Calculated properties

| compound | symmetry | theory | ΔHf [eV atom⁻¹] |
|---|---|---|---|
| Lu2FeC4 | Ibam | r2SCAN | -0.35 |
| Cs2AcIO6 | R-3m | r2SCAN | -1.76 |
| V12CoSn3 | Pmmm | r2SCAN | -0.09 |
| Ti(PO4)F | C2/c | r2SCAN | -2.95 |
| Na3Bi2PuTe6 | C2/m | r²SCAN+rVV10 | -0.88 |
| TlAgZrCl6 | P-31c | r²SCAN+rVV10 | -1.62 |
| TiVO4 | Cmmm | r²SCAN+U | -2.86 |
| SrFeN3 | Cmcm | r2SCAN | -0.50 |
| Ca9Y3Co4O24 | P1 | r²SCAN+U | -2.44 |
| AuGe2Te2 | C2/c | r²SCAN+rVV10 | 0.05 |
| CoPtO4 | P2_1/c | r²SCAN+U | -0.83 |
| TlSrBr3 | P21/m | r²SCAN+rVV10 | -1.78 |